evGW0@PBEsol run on Sc2InN3 (space group Pmmm) finished: calculated max. energy gap near E_F = 1.609 eV, calculated electronic gap between occupied and empty levels = 1.609 eV
rVV10 run on Na2ReI6 (space group P-31m) (remark: not the ground state) finished: average volume per atom = 37.1 Å³/atom
HISS run on In3PtY4, slab cut parallel to the (110) plane, about 10 Å thick (on the ordered crystal's own axes), with Lu for the outermost Y (remark: doubtful: this k-mesh is coarse for a metal) finished: electron work function = 3.74 eV
PET-OMAD-S+D3(BJ) (machine-learned potential) run on In3Al2AgSe8 (space group P-4) finished: enthalpy of formation = -0.52 eV/atom
MACE-MPA-0 (machine-learned potential) run on ZrAuInSn (space group Pmmm), neutral Zr-on-Sn antisite, 32-atom cell, from the pure elements finished: E_form = 0.08 eV
DFT-HSE06 run on BiSn3LiTe5(11-20) surface (space group R3m), 6.6 Å film finished: electron affinity = 4.18 eV
r²SCAN+D4 run on ordered Cd0.8Hg0.2S0.6Te0.4 (space group Cm) finished: electron effective mass = 0.09 m_0
DFT-PBEsol run on Mo2WS6, two-dimensional structure finished: electron affinity = 4.16 eV
DFT-r2SCAN run on PtGdSi(100) surface (space group I41md), 8.2 Å film finished: DOS near E_F (about ±0.2 eV) = 0.636 states/eV per atom, spin polarization ratio near the Fermi energy = 9.92 %, largest local spin magnetic moment μ_spin = 6.871 μB
DFT-HSE06 run on Nb2TaHfC4 (space group R3m), B substitutional on C (B_C) (next to 3 Hf and 3 Nb), 1 in 16 finished: energy of substitution = 0.53 eV
DFT-HSE06 run on GaInCa3, slab cut parallel to the (001) plane, about 8 Å thick ({110} on the underlying tetragonal axes) finished: calculated band-gap energy = 0.00 eV
DFT-r2SCAN run on Pd2SrSi2(100) surface (space group I4/mmm), 6.4 Å film finished: electron work function = 3.56 eV
PBEsol+DMFT run on AlMn4Ge (space group Pmc21), neutral antisite Ge on the Mn sublattice (Ge_Mn) (next to 3 Al, 2 Ge and 7 Mn), 24-atom cell finished: largest paramagnetic-state d-shell local moment at long times = 3.162 μB, max. instantaneous d moment = 3.408 μB
DFT-HSE06 run on CdFrI3 (space group C2/m) finished: calculated band-gap energy = 3.85 eV
vdW-DF2 run on Ir2La3Ca2(110) surface (space group C2/m), 11.2 Å film finished: DOS near E_F (about ±0.2 eV) = 0.866 states/eV per atom
DFT-r2SCAN run on IrCaNaH6 (space group F-43m), neutral Na monovacancy (V_Na), 72-atom cell finished: net spin magnetic moment per cell = 1 μB, largest local spin magnetic moment μ_spin = 0.095 μB
MACE-MPA-0 (machine-learned potential) run on SiO2 (space group Ama2), H substitutional on O (H_O) (site 1 of 3), 1 in 32 finished: energy of substitution = 5.43 eV
DFT-PBEsol run on SrEuAu2Zn4Ge2 (space group Amm2) finished: magnetic moment per atom = 0.68 μ_B/atom
DFT-PBEsol run on HfCuZn (space group P-6m2), (11-20) surface, 8.6 Å film finished: DOS near E_F (about ±0.2 eV) = 0.918 states/eV per atom
DFT-PBEsol run on Sn3Ge2Si (space group Pmm2), Al substitutional on Si (Al_Si) (site 1 of 2), 1 in 4 finished: DOS near E_F (about ±0.4 eV) = 0.190 states/eV per atom
DFT-r2SCAN run on WCo2Pt (space group I-4m2), (100) surface, 9.1 Å film finished: electron work function = 4.88 eV
DFT-r2SCAN run on Pb2SrCs2Se4 (space group C2/m) finished: lattice constant a = 19.09 Å, unit-cell parameter b = 4.357 Å, c = 9.076 Å
DFT-PBEsol run on MnCu3LiS4 (space group P-43m), neutral Li monovacancy (V_Li), 36-atom cell finished: mean radial displacement of the defect's first coordination shell (positive outward) = 0.014 Å, largest displacement of a host atom = 0.019 Å
DFT-r2SCAN run on ScNi2Al (space group Fm-3m), (110) surface, 8.5 Å film finished: calculated band-gap energy = 0.00 eV
DFT-HSE06 run on Al3In4P4As3 (space group Cm), Se substitutional on As (Se_As) (site 2 of 3), 1 in 9 finished: calculated max. energy gap near E_F = 1.553 eV, calculated electronic gap between occupied and empty levels = 0.000 eV
DFT-r2SCAN run on Al2Y3 (space group P4/mbm), neutral antisite Al on the Y sublattice (Al_Y) (6-fold site), 30-atom cell finished: DOS near E_F (about ±0.4 eV) = 0.999 states/eV per atom
DFT-r2SCAN run on AlNi6Te2 (space group Cm), neutral Te monovacancy (V_Te) (8-fold site), 36-atom cell, from the pure elements finished: E_form = 2.41 eV
DFT-PBEsol run on In2Ti3(10-11) surface (space group R-3m), 11.7 Å film finished: electron work function = 4.18 eV
DFT-r2SCAN run on CuMn4S8(001) surface (space group F-43m), 9.2 Å film (remark: not the ground state) finished: specific surface energy = 0.37 J/m²
PET-MAD-S 1.6 (machine-learned potential) run on Al5Rh4Ru (space group P4/mmm) finished: average volume per atom = 13.3 Å³/atom
SevenNet-0 (machine-learned potential) run on Pd6Ba2GeAs (space group R-3m) finished: K_0 = 83 GPa
DFT-r2SCAN run on NbTi5C2N4 (space group P3m1), neutral antisite Nb on the Ti sublattice (Nb_Ti) (site 4 of 5), 48-atom cell, from the pure elements finished: E_form = 1.45 eV